PBEsol run on lithium aluminum disulfide (LiAlS2) [P3m1], +1.5% isotropic strain within the (0001) plane finished: a = 3.810 angstrom, c = 6.312 angstrom, theoretical density = 2.052 g/cc, average nearest-neighbor distance = 2.239 angstrom, min. S–1NN distance = 2.133 angstrom, maximum distance from S to its first-shell neighbors = 2.573 angstrom
r2SCAN run on W3Mo2N5 [Cm], +1% isotropic strain within the (100) plane finished: a = 7.498 angstrom, lattice constant b = 2.888 angstrom, c = 10.06 angstrom, theoretical density = 13.15 g/cc, average nearest-neighbor distance = 2.144 angstrom, min. N–1NN distance = 2.134 angstrom